First-principles data

Compound  Symmetry  Case  Theory  Remark  Result  lab value
CaMgTl  Pnma  (210) surface  r²SCAN+rVV10  -  surface energy 0.82 J/m2  -
Li8Nb2O9  P-1  (100) surface  DFT (r2SCAN)  -  surface energy 0.95 J/m2  -
orthorhombic Y3Ni2Ga9  Immm, no. 71  (0 1 1) slab, treated as non-magnetic  DFT (r2SCAN)  -  work function 4.09 eV  -
rhombohedral Ti4CuN2  R-3m, no. 166  -  DFT (r2SCAN)  -  volume 12.3 Å³/atom  -
orthorhombic ScTi2N  Cmmm, no. 65  H interstitial defect (H_i)  DFT (r2SCAN)  -  binding energy of one added H atom 1.04 eV; volume that one added H atom takes up 0.4 Å³; change of the cell's net moment with one H atom added 0.00 μB  -
tetragonal SrEu4O5  I4/m, no. 87  -  DFT (r2SCAN)  -  largest atomic moment 6.65 μB; magnetisation 2.00 T; size of the spin polarisation at Fermi level 87 %; lead of parallel spins over the best other order 30 meV per magnetic atom  -
triclinic MgMnB2O5  P-1, no. 2  -  a learned potential, on slabs that it relaxed and DFT didn't  -  mean surface energy of the equilibrium shape, from slabs that a learned potential relaxed and DFT didn't 0.76 J/m²; share of the equilibrium shape on its main form of face, from slabs that a learned potential relaxed and DFT didn't 42 %; flatness of the equilibrium shape, from slabs that a learned potential relaxed and DFT didn't 1.62; elongation of the equilibrium shape, from slabs that a learned potential relaxed and DFT didn't 1.2; sphericity of the equilibrium shape, from slabs that a learned potential relaxed and DFT didn't 0.78  -
tetragonal TiZnGa2  P4/mmm, no. 123  (1 1 1) slab  RPBE  -  adsorption energy of H by RPBE -0.09 eV; adsorption energy of S by RPBE -1.48 eV; adsorption energy of H less that of S by RPBE 1.39 eV  -
Gd3ZrO  Pm-3m  -  DFT (r2SCAN)  -  shear modulus 38 GPa; Young's modulus 95 GPa  -
tetragonal HfTaN  P4/nmm, no. 129  temperature: 1600  PET-MAD, by classical dynamics  -  mean linear thermal expansion from 300 K to 1600 K in dynamics under a universal potential 8.0 10⁻⁶/K  -
tetragonal LaPt2Zn4  P42/mnm, no. 136  -  DFT (r2SCAN)  -  shear modulus 27 GPa; Young's modulus 74 GPa  -
rock-salt cesium iodide  -  -  G0W0 with spin-orbit coupling  -  computed band gap 6.20 eV  CsI (phase not stated): band gap = 6.2 eV (Tl-activated, approximate)
monoclinic LaIn7Se20  Cm, no. 8  -  r²SCAN+rVV10  -  net magnetic moment 0.00 μB/atom  -
rhombohedral Bi3AsTe6  R3m, no. 160  -  r²SCAN, over all directions  -  mean electron effective mass 0.31 m_e  -
monoclinic TiV5C4  C2/m, no. 12  -  DFT (PBEsol)  -  density 5.66 g/cm³; energy above competing phases 72 meV/atom; states at Fermi level 0.60 per eV per atom  -
cubic SrCa3O4  Pm-3m, no. 221  -  DFT (r2SCAN)  -  electronic permittivity 3.53; lowest optical vibration at Γ 153 cm⁻¹; highest vibration at Γ, with the longitudinal shift 545 cm⁻¹  -
CaZn15Ge16O48  R3  -  r²SCANh  -  computed band gap 4.30 eV  -
orthorhombic Cs2Pd3S4  Fmmm, no. 69  neutral S vacancy defect (Vac_S), in the sulfur-rich limit  DFT (r2SCAN)  -  formation energy 2.28 eV  -
orthorhombic Mg2VO4Br  Pbcm, no. 57  -  DD-r²SCANH with spin-orbit coupling  -  excess of the least direct gap over the band gap by DD-r2SCANH 0.00 eV  -
trigonal YSc2N3  P-3m1, no. 164  P interstitial defect (P_i)  a hydrogen-like model (on r²SCAN's band mass)  a hydrogen-like estimate  defect's donor level by HSE06, below the conduction-band bottom 0.00 eV; defect's deepest level by HSE06, from the nearer band edge 0.03 eV  -
tetragonal CuBS2  I-42d, no. 122  -  the study of doping limits (r²SCAN+rVV10, against HSE06's band edges)  -  n-type doping limit below the conduction-band bottom 1.45 eV; p-type doping limit above the valence-band top -0.85 eV; higher doping limit 1.45 eV  -
Cu2CdSnS4  Pmn21  -  hybrid DFT (HSE06)  -  computed least direct gap 1.14 eV  Cu2CdSnS4 (stannite, I-42m): band gap = 1.24 eV (300 K, direct, average or recommended value)
rhombohedral Li2HfWO6  R3, no. 146  -  hybrid DFT (HSE06)  -  computed least direct gap 4.75 eV  -
cubic Ga4SbAs3  P-43m, no. 215  Al interstitial defect (Al_i)  r²SCAN+rVV10, against HSE06's band edges  -  defect's deepest level, from the nearer band edge 0.24 eV  -